Calculated properties

Calculations on the gas-phase ion-pair formation e⁻ + IrO2(OH)2 → IrO(OH)2⁺ + O⁻ + e⁻ with ωB97M-V//ωB97X-D3(BJ) (remark: not checked against measurements) yield a thermodynamic threshold (T = 0 K) of 10.80 eV.
Calculations on the gas-phase electron-impact dissociative ionization e + AlH3(AsH3) → AlH3⁺ + AsH3 + 2e with PBE0-D3(BJ)//ωB97X-D3(BJ) (remark: not checked against measurements) yield a thermodynamic threshold (T = 0 K) of 10.75 eV.
With CCSD(T)//ωB97X-D3(BJ), we obtain for the gas-phase dissociative electron attachment e⁻ + BH3(PMe3) → BH2(PMe3)⁻ + H (remark: not checked against measurements) a thermodynamic threshold (T = 0 K) of 3.88 eV.
Calculations on the gas-phase dissociative ionization e⁻ + GeMe(NH2)3 → Ge(NH2)3 + CH3⁺ + 2 e⁻ with PBE0-D3(BJ)//ωB97X-D3(BJ) (remark: not checked against measurements) yield a thermodynamic threshold (T = 0 K) of 13.20 eV.